Calculated properties

r2SCAN meta-GGA gives the (1 0 1) face of gold aluminum sulfide AuAlS2 (P42/m, No. 84) (t_film = 4.2 Å) a ⟨dNN⟩ of 2.203 Å, a slab thickness between the outermost nuclei of 3.374 Å and a shortest interatomic distance of 2.110 Å.